Within r2SCAN+rVV10, a 4-atom Mo cluster on bare TiN(100) (lowest form found, unreacted with the surface) (remark: this method missed its lab check) is found to have an energy gain per atom on clustering of isolated adatoms (positive if clustering is favourable) of 1.96 eV, a single-atom removal energy, referenced to an isolated adatom on the surface of 3.46 eV, an excess energy per atom relative to the bulk metal of 2.03 eV, a per-atom atomization energy of the supported cluster, to free atoms and the bare surface of 3.95 eV and an E_frag (2 + 2 atoms, fragments adsorbed) of 3.25 eV.
Ir5/Cu(100) (lowest total energy among the structures sampled, no cluster-surface reaction) was studied in r2SCAN+rVV10 (remark: this method missed its lab check; a larger cell may hold a lower, longer shape), where its energy gain per atom on clustering of isolated adatoms (positive if clustering is favourable) equals 1.06 eV, its single-atom removal energy, referenced to an isolated adatom on the surface equals 1.15 eV, its excess energy per atom relative to the bulk metal equals 1.49 eV and its per-atom atomization energy of the supported cluster, to free atoms and the bare surface equals 6.09 eV.